Computed values

RPBE on r²SCAN geometries run on PtAl2 (space group No. 225), platinum-site chromium, chemical-potential range limited by precipitation of the pure elements or by vacancies forming spontaneously, without other compounds as competing phases (remark: not checked against measurements) finished: solution energy of Cr under Pt-rich conditions, relative to bulk Cr = 3.96 eV, solution energy of Cr under Al-rich conditions, relative to bulk Cr = 1.32 eV
optB86b-vdW on r²SCAN geometries run on Ni2Si (space group Pnma), La on Si's site, rich limits set by the pure elements or spontaneous vacancies, ignoring other compounds (remark: not checked against measurements) finished: solution energy of La under Ni-rich conditions, relative to bulk La = 1.52 eV, solution energy of La under Si-rich conditions, relative to bulk La = 3.13 eV
PBEsol on r²SCAN geometries run on IrSi (space group No. 62), iridium-site iron, chemical-potential range limited by precipitation of the pure elements or by vacancies forming spontaneously, without other compounds as competing phases (remark: not checked against measurements) finished: solution energy of Fe under Ir-rich conditions, relative to bulk Fe = 0.75 eV, solution energy of Fe under Si-rich conditions, relative to bulk Fe = -0.71 eV
HSE06 on r²SCAN geometries run on an extra Ni atom in amorphous Si4O5N2, charge 0, mean over cells' lowest sites (remark: not checked against measurements; a learned potential made the glass) finished: solution energy relative to a free nickel atom = -2.39 eV